Calculated properties

compound  symmetry  functional  cell volume per atom [Å3/atom]
TcAl2  P6422, no. 181  r²SCAN  14.2
sodium tetrathiotantalate (Na3TaS4)  P-43m, no. 215  r2SCAN+rVV10  40.0
HBr2  P21/c  r2SCAN+rVV10  25.7
Co3GeSi2  P3  r²SCAN  11.0
VI3  P63/mcm  r2SCAN+U+rVV10  35.9
Li2(BF4)F  I41/amd, no. 141  GGA-PBE  10.5
CoIrP  Pnma, no. 62  r²SCAN  12.9
(PH3F)(BF4)  R3, no. 146  HSE06+D3  11.3
PdAg  Fd-3m, no. 227  r²SCAN  15.9
Li6Ca3(BO3)4  P312, no. 149  r²SCAN  10.3
RuAl2  I4/mmm, no. 139  GGA-PBEsol  13.7
Li4Ti3O8  C2/m  r2SCANh  9.4
Ru2Os5B4  R-3m, no. 166  r²SCAN  11.2
K2CaH4  I4/mmm, no. 139  r²SCAN  19.6
MnFeO2(OH)2  Pmn21, no. 31  r²SCAN  8.7
Sr2Fe4GeP3  Amm2, no. 38  r²SCAN  18.1